- bare Ru(0001), reaction [C4H7O2]* + Ru(EtCp)2 → EtCp* + [C4H7O2]Ru(EtCp)* (Ru(EtCp)2 = bis(ethylcyclopentadienyl)ruthenium) at a full inhibitor layer of butanoic acid (bound by nPrCOOH → C4H7O2* + ½ H2; 6.3 per nm²), less one molecule per cell,, 1.57 nm² cell, gas at 10 Pa: transition-state theory on r2SCAN+rVV10 (remark: not checked against measurements; from a constrained structure, not a true saddle; the final products' energy is unknown; with estimated vibrations) common logarithm of the net per-site reaction rate in s⁻¹ at 150 °C, competition from other reactions ignored -80.4, common logarithm of the net per-site reaction rate in s⁻¹ at 250 °C, competition from other reactions ignored -65.4, common logarithm of the net per-site reaction rate in s⁻¹ at 350 °C, competition from other reactions ignored -55.1
- amorphous Al2O3 with 7.2 OH per nm², reaction OH* + Hacac → acac* + H2O (Hacac = acetylacetone (enol)), 1.11 nm² cell, gas at 10 Pa: transition-state theory on HSE06-D3(BJ)//r2SCAN+rVV10 (remark: r2SCAN+rVV10 missed its lab check on sticking probabilities; one patch of a glass that a learned potential made; other bonds change too; the slab has a lower form) common logarithm of the net per-site reaction rate in s⁻¹ at 150 °C, competition from other reactions ignored 4.1, common logarithm of the net per-site reaction rate in s⁻¹ at 250 °C, competition from other reactions ignored 4.1, common logarithm of the net per-site reaction rate in s⁻¹ at 350 °C, competition from other reactions ignored 3.5, common logarithm of the net per-site reaction rate in s⁻¹ at 450 °C, competition from other reactions ignored 2.9
- bare TiN(100) surface, reaction CF3C2H4SH → C3H4F3S* + H* (by S-H scission, on the surface's metal atoms), 1.16 nm² surface unit cell, gas-phase pressure of 10 Pa: transition-state theory on optB88-vdW//r2SCAN+rVV10 (remark: r2SCAN+rVV10 missed its lab check on sticking probabilities; a structure isn't fully relaxed; assumes that the H is carried off) common logarithm of the net per-site reaction rate in s⁻¹ at 150 °C, competition from other reactions ignored 4.2, common logarithm of the net per-site reaction rate in s⁻¹ at 250 °C, competition from other reactions ignored 3.6, common logarithm of the net per-site reaction rate in s⁻¹ at 350 °C, competition from other reactions ignored 3.0, common logarithm of the net per-site reaction rate in s⁻¹ at 450 °C, competition from other reactions ignored 2.5
- NH$_2$/NH-terminated amorphous Si$_3$N$_4$ (4.3 NH$_2$/nm², 4.3 NH/nm²), reaction N-H* + Ta(NtBu)(NMe2)3 → N-Ta(NHtBu)(NMe2)3* (Ta(NtBu)(NMe2)3 = (tert-butylimido)tris(dimethylamido)tantalum), 1.16 nm² surface unit cell, gas-phase pressure of 10 Pa: transition-state theory on HSE06-D3(BJ)//r2SCAN+rVV10 (remark: r2SCAN+rVV10 missed its lab check on sticking probabilities; crowded by its periodic images; its edge-sharing tetrahedra may be unusually reactive; one patch of a glass that a learned potential made; the product can fall back, so it assumes a further step that takes 1 s; the slab has a lower form; with estimated vibrations) common logarithm of the net per-site reaction rate in s⁻¹ at 150 °C, competition from other reactions ignored 0.7, common logarithm of the net per-site reaction rate in s⁻¹ at 250 °C, competition from other reactions ignored -2.7, common logarithm of the net per-site reaction rate in s⁻¹ at 350 °C, competition from other reactions ignored -5.1, common logarithm of the net per-site reaction rate in s⁻¹ at 450 °C, competition from other reactions ignored -6.8
- a-Ta$_2$O$_5$ with a surface OH coverage of 4.7 per nm², reaction O-[C3H9Si]* + Hf(NMe2)4 → O-Hf(NMe2)3* + [C3H9Si]NMe2 (Hf(NMe2)4 = tetrakis(dimethylamido)hafnium) at a full inhibitor layer of (dimethylamino)trimethylsilane (bound by SiMe3(NMe2) + H* → SiC3H9* + C2H7N; 3.9 per nm²), 1.27 nm² surface unit cell, gas-phase pressure of 10 Pa: transition-state theory on optB88-vdW//r2SCAN+rVV10 (remark: not checked against measurements; from a constrained structure, not a true saddle; one patch of a glass that a learned potential made; the final products' energy is unknown; the slab has a lower form; with estimated vibrations) common logarithm of the net per-site reaction rate in s⁻¹ at 150 °C, competition from other reactions ignored -37.4, common logarithm of the net per-site reaction rate in s⁻¹ at 250 °C, competition from other reactions ignored -31.6, common logarithm of the net per-site reaction rate in s⁻¹ at 350 °C, competition from other reactions ignored -27.6
- a-HfO$_2$ with a surface OH coverage of 6.7 per nm², reaction [C2H3O2]* + HfCl4 → Cl* + [C2H3O2]HfCl3* at a full inhibitor layer of acetic acid (bound by AcOH + OH* → C2H3O2* + H2O; 6.7 per nm²), less one molecule per cell,, 1.19 nm² surface unit cell, gas-phase pressure of 10 Pa: transition-state theory on optB88-vdW//r2SCAN+rVV10 (remark: not checked against measurements; an unconfirmed saddle; in the adsorbed product the ligand only bridges to the surface; one patch of a glass that a learned potential made; the product can fall back, so it assumes a further step that takes 1 s; with estimated vibrations) common logarithm of the net per-site reaction rate in s⁻¹ at 150 °C, competition from other reactions ignored -3.4, common logarithm of the net per-site reaction rate in s⁻¹ at 250 °C, competition from other reactions ignored -2.2, common logarithm of the net per-site reaction rate in s⁻¹ at 350 °C, competition from other reactions ignored -2.6
- methylated amorphous SiO$_2$ as a model for SiOCH, with 2.8 Si–CH$_3$ nm⁻² and 1.4 OH nm⁻², reaction O-H* + Ru(PhEt)(Et-chd) → O-Ru(PhEt)(Et-chd·H)* (Ru(PhEt)(Et-chd) = (1-ethyl-1,4-cyclohexadiene)(ethylbenzene)ruthenium) at a full inhibitor layer of acetic acid (bound by AcOH + OH* → C2H3O2* + H2O; 0.7 per nm²), 1.45 nm² surface unit cell, gas-phase pressure of 10 Pa: transition-state theory on optB88-vdW//r2SCAN+rVV10 (remark: not checked against measurements; crowded by its periodic images; one patch of a glass that a learned potential made; the product can fall back, so it assumes a further step that takes 1 s; the slab may have a lower form; with estimated vibrations) common logarithm of the net per-site reaction rate in s⁻¹ at 150 °C, competition from other reactions ignored -15.3, common logarithm of the net per-site reaction rate in s⁻¹ at 250 °C, competition from other reactions ignored -15.5, common logarithm of the net per-site reaction rate in s⁻¹ at 350 °C, competition from other reactions ignored -15.6
- clean (110) surface of tungsten, reaction [C6H13S]* + Hf(NMe2)4 → NMe2* + [C6H13S]Hf(NMe2)3 (Hf(NMe2)4 = tetrakis(dimethylamido)hafnium) at a full inhibitor layer of hexanethiol (bound by HexSH → C6H13S* + ½ H2; 6.1 per nm²), less one molecule per cell,, 1.48 nm² surface unit cell, gas-phase pressure of 10 Pa: transition-state theory on rev-vdW-DF2//r2SCAN+rVV10 (remark: not checked against measurements; from a constrained structure, not a true saddle; the final products' energy is unknown; the reference layer relaxed to a lower form; with estimated vibrations) common logarithm of the net per-site reaction rate in s⁻¹ at 150 °C, competition from other reactions ignored -81.6, common logarithm of the net per-site reaction rate in s⁻¹ at 250 °C, competition from other reactions ignored -67.3, common logarithm of the net per-site reaction rate in s⁻¹ at 350 °C, competition from other reactions ignored -57.5
- clean (111) surface of copper, reaction CoCp2 → Co(C5H5)* + C5H5* (CoCp2 = bis(cyclopentadienyl)cobalt) at a full inhibitor layer of aniline (bound by aniline → C6H6N* + ½ H2; 5.4 per nm²), 1.48 nm² surface unit cell, gas-phase pressure of 10 Pa: transition-state theory on optB88-vdW//r2SCAN+rVV10 (remark: not checked against measurements; a surface atom is drawn up, over an unknown barrier; from a constrained structure, not a true saddle; the final products' energy is unknown; with estimated vibrations) common logarithm of the net per-site reaction rate in s⁻¹ at 150 °C, competition from other reactions ignored -35.8, common logarithm of the net per-site reaction rate in s⁻¹ at 250 °C, competition from other reactions ignored -29.0, common logarithm of the net per-site reaction rate in s⁻¹ at 350 °C, competition from other reactions ignored -24.3
- clean (0001) surface of cobalt, reaction Hf(NMe2)4 → C8H23HfN4* + H* (by C-H scission; Hf(NMe2)4 = tetrakis(dimethylamido)hafnium) at a full inhibitor layer of acetic acid (bound by AcOH → C2H3O2* + ½ H2; 6.8 per nm²), less one molecule per cell,, 1.47 nm² surface unit cell, gas-phase pressure of 10 Pa: transition-state theory on optB88-vdW//r2SCAN+rVV10 (remark: not checked against measurements; a product has no bond to the surface, and might desorb; an unconfirmed saddle; assumes that the H is carried off; with estimated vibrations) common logarithm of the net per-site reaction rate in s⁻¹ at 150 °C, competition from other reactions ignored -12.3, common logarithm of the net per-site reaction rate in s⁻¹ at 250 °C, competition from other reactions ignored -11.0, common logarithm of the net per-site reaction rate in s⁻¹ at 350 °C, competition from other reactions ignored -10.1
- hydroxylated monoclinic ZrO2(-111), with 4.5 bridging OH per nm², reaction O-H* + HfCl4 → O-HfCl3* + HCl at a full inhibitor layer of aniline (bound by aniline + OH* → C6H6N* + H2O; 2.3 per nm²), 1.33 nm² cell, gas at 10 Pa: transition-state theory on HSE06-D3(BJ)//r2SCAN+rVV10 (remark: not checked against measurements; an unconfirmed saddle; the separated products may be too high; with estimated vibrations) common logarithm of the net per-site reaction rate in s⁻¹ at 150 °C, competition from other reactions ignored 4.2, common logarithm of the net per-site reaction rate in s⁻¹ at 250 °C, competition from other reactions ignored 4.1, common logarithm of the net per-site reaction rate in s⁻¹ at 350 °C, competition from other reactions ignored 4.1
- a-TiO$_2$ with a surface OH coverage of 4.1 per nm², reaction [C4H11O3P]* + Ru(tmm)(CO)3 → [C4H11O3P]Ru(tmm)(CO)2* + CO (Ru(tmm)(CO)3 = tricarbonyl(trimethylenemethane)ruthenium) at a full inhibitor layer of butylphosphonic acid (bound by BuPO3H2 + OH* → PC4H10O3* + H2O; 3.4 per nm²), 1.46 nm² surface unit cell, gas-phase pressure of 10 Pa: transition-state theory on rev-vdW-DF2//r2SCAN+rVV10 (remark: not checked against measurements; an unconfirmed saddle; one patch of a glass that a learned potential made; the separated products may be too high; with estimated vibrations) common logarithm of the net per-site reaction rate in s⁻¹ at 150 °C, competition from other reactions ignored -14.6, common logarithm of the net per-site reaction rate in s⁻¹ at 250 °C, competition from other reactions ignored -12.0, common logarithm of the net per-site reaction rate in s⁻¹ at 350 °C, competition from other reactions ignored -10.2
- H-capped silicon (100)-(2×1) surface, one H on each atom of the dimers, reaction Si-H* + MoCl5 → Si-Cl* + MoHCl4 at a full inhibitor layer of butylphosphonic acid (bound by BuPO3H2 + H* → PC4H10O3* + H2; 5.1 per nm²), less one molecule per cell,, 1.18 nm² surface unit cell, gas-phase pressure of 10 Pa: transition-state theory on r2SCAN+rVV10 (remark: not checked against measurements; a structure isn't fully relaxed; from a constrained structure, not a true saddle; with estimated vibrations) common logarithm of the net per-site reaction rate in s⁻¹ at 250 °C, competition from other reactions ignored -14.2, common logarithm of the net per-site reaction rate in s⁻¹ at 400 °C, competition from other reactions ignored -11.1, common logarithm of the net per-site reaction rate in s⁻¹ at 550 °C, competition from other reactions ignored -9.1
- bare TiSi$_2$ (C54) (001), reaction C3H9Si* + H2O → C3H10OSi + H* at a full inhibitor layer of (dimethylamino)trimethylsilane (bound by SiMe3(NMe2) → SiC3H9* + C2H6N*; 1.3 per nm²), 1.57 nm² surface unit cell, gas-phase pressure of 10 Pa: transition-state theory on rev-vdW-DF2//r2SCAN+rVV10 (remark: r2SCAN+rVV10 missed its lab check on layers' densities and losses; a higher saddle may lie on the way; the slab has a lower form) common logarithm of the net per-site reaction rate in s⁻¹ at 150 °C, competition from other reactions ignored 3.4, common logarithm of the net per-site reaction rate in s⁻¹ at 250 °C, competition from other reactions ignored 2.9, common logarithm of the net per-site reaction rate in s⁻¹ at 350 °C, competition from other reactions ignored 2.5, common logarithm of the net per-site reaction rate in s⁻¹ at 450 °C, competition from other reactions ignored 2.3